{"formula": "Ba₂O₆SnTi", "sg": "Fm-3m", "case": "interstitial hydrogen atom (Hᵢ)", "xc": "r²SCAN with HSE06 band edges", "remark": "further charges may be stable", "photoluminescence linewidth at room temperature for recombination of a valence-band hole with the defect in charge state 0 [eV]": 0.66}
{"formula": "rhombohedral ErKO₂", "sg": "R-3m", "case": "cobalt dopant on an erbium site", "xc": "r²SCAN with HSE06 band edges", "remark": "further charges may be stable", "photoluminescence linewidth at room temperature for recombination of a conduction-band electron with the defect in charge state 0 [eV]": 0.68}
{"formula": "Al₂CaO₆Si", "sg": "Cc", "case": "manganese dopant on an aluminum site (Mn_Al), Wyckoff site 4a, x = 0.3, y = 0.4, z = 0.97", "xc": "r²SCAN with HSE06 band edges", "remark": "further charges may be stable", "photoluminescence linewidth at room temperature for recombination of a conduction-band electron with the defect in charge state +1 [eV]": 0.84}
{"formula": "CdCsSe₃Y", "sg": "Cmcm", "case": "lithium dopant on a cadmium site (Li_Cd)", "xc": "r²SCAN+rVV10 with HSE06 band edges", "remark": "further charges may be stable", "photoluminescence linewidth at room temperature for recombination of a conduction-band electron with the defect in charge state 0 [eV]": 0.51}